First-principles data

formula, space group, functional, result
Ca3PdPt8, R3m, r2SCAN meta-GGA, average Bader charge of Ca 1.43 e; average Bader charge of Pd -0.05 e; average Bader charge of Pt -0.53 e
BaNiCuP2, I-4m2, r2SCAN meta-GGA, average Bader charge of Ba 1.32 e; average Bader charge of Ni 0.15 e; average Bader charge of Cu 0.24 e; average Bader charge of P -0.86 e
LaYPd4Sn2, P-6m2, r2SCAN meta-GGA, average Bader charge of La 1.58 e; average Bader charge of Y 1.78 e; average Bader charge of Pd -0.89 e; average Bader charge of Sn 0.10 e
SrAg2Sn2, I4/mmm, r2SCAN meta-GGA, average Bader charge of Sr 1.43 e; average Bader charge of Ag -0.63 e; average Bader charge of Sn -0.09 e